DFT results

Within PBEsol, monoclinic Ga3B3N5As (space group #8) (uniaxial strain ∥ [100]: +2.4%, transverse dimensions constant) (remark: doubtful: the gap is so narrow that the bands may be inverted) is found to have a hole effective mass (harmonic mean over directions) of 0.386 m0.
Within HSE06@PBE, trigonal MgCdHgSe3 (space group #156) (-1.6% equibiaxial strain in (11-20)) is found to have a calculated direct band gap of 1.019 eV.
monoclinic SrCr4O7 (space group #15) was studied in PBE+U, where its lattice parameter a equals 13.86 Å, its unit-cell edge length b equals 9.997 Å, its c-axis lattice parameter equals 5.413 Å and its β (conventional cell) equals 105.9 degrees.
Hf2ZrSiS8 (space group Cm) was studied in HSE06@PBE, where its calculated direct band gap equals 1.964 eV.
AgGaCl4 (space group C2/m) was studied in MACE-MPA-0+D3(BJ) (machine-learned potential), where its polycrystalline shear modulus in the Voigt-Reuss-Hill approximation equals 8.14 GPa, its Hill-averaged Young's modulus equals 21.29 GPa and its Poisson's ratio (Hill) equals 0.308.
Within r2SCAN, W3Ti4MoSi8 (space group Pm) (+0.8% biaxial strain in the (010) plane) is found to have a lattice parameter a of 6.094 Å, a unit-cell edge length b of 3.887 Å, a c-axis lattice parameter of 9.755 Å, a crystallographic density D_x of 7.643 g/cm³, a mean distance to the closest neighbouring atom of 2.498 Å and a shortest W–X distance (X in the first shell) of 2.495 Å.
hexagonal Rh6PbGe (space group #187) was studied in SevenNet-0 (machine-learned potential), where its volume per atom equals 15.4 Å^3/atom.
orthorhombic Fe2CoNi9 (space group #65) was studied in MACE-MPA-0 (machine-learned potential) (remark: without LO-TO splitting), where its highest phonon wavenumber at q = 0 (without LO–TO splitting) equals 265 cm^-1.
Within PBE0, WZ AlAs is found to have a calculated direct band gap of 3.220 eV. Experiment gives AlAs (zincblende, F-43m) a smallest direct gap of 3.0 eV.
Within PBE, trigonal Al2NP (space group #156) is found to have a bulk modulus B_0 of 111 GPa.
Within RPBE, orthorhombic FeCoPtNi (space group #47) (uniaxial strain ∥ [010]: +1.5%, transverse dimensions constant) (remark: doubtful) is found to have an average Fermi velocity of 3.811 10⁵ m/s.
Within PBEsol, trigonal GeTiO4 (space group #164) is found to have a volume per atom of 22.6 Å^3/atom.
Within r2SCAN+D4, monoclinic In8Se7S (space group #8) is found to have a calculated direct band gap of 0.749 eV.
Within EAM (force field), cubic MoW3 (space group #225) is found to have a volume per atom of 15.9 Å^3/atom.
rock-salt ErSb (space group Fm-3m) (+2% biaxial strain in the (111) plane) was studied in SevenNet-l3i5 (machine-learned potential), where its E_strained − E_unstrained equals 5.218 meV atom⁻¹ and its mean in-plane stress (negative in compression) equals 1.446 GPa.
rhombohedral LaScBiAlO6 (space group #146) (shear strain of +3.6% between the [11-20] and [1-100] directions) was studied in PBE, where its calculated direct band gap equals 2.606 eV.